Computed values

* gaseous TaHF4, name: tetrafluorohydridotantalum: binary-encounter-Bethe (BEB) theory on G0W0 levels//ωB97X-D3(BJ) (remark: not checked against measurements) 200 eV total electron ionisation (EI) cross-section 8.04 Å², 500 eV total electron ionisation (EI) cross-section 5.30 Å², 1000 eV total electron ionisation (EI) cross-section 3.37 Å²
* gaseous SF4, name: sulfur tetrafluoride: binary-encounter-Bethe (BEB) theory on G0W0 levels//ωB97X-D3(BJ) (remark: not checked against measurements) 200 eV total electron ionisation (EI) cross-section 6.80 Å², 500 eV total electron ionisation (EI) cross-section 4.52 Å², 1000 eV total electron ionisation (EI) cross-section 2.88 Å²